Simulation summary

* bare AlN (10-10) substrate, N atom (in C2H6N; bonded to 2 C, and to Al of the surface) of reacted W(NtBu)2(NMe2)2 (split into C10H24N3W (on Al and N) and C2H6N (on Al)), areal coverage of 0.59 per square nanometer: r²SCAN+rVV10 (remark: other products may be lower) distance from N to its nearest bonded C neighbour 1.42 Å, longest N–C bond 1.46 Å, adsorbate–surface N–Al bond length 1.87 Å, vertical distance above the highest heavy atom of the adsorbate-free surface 1.9 Å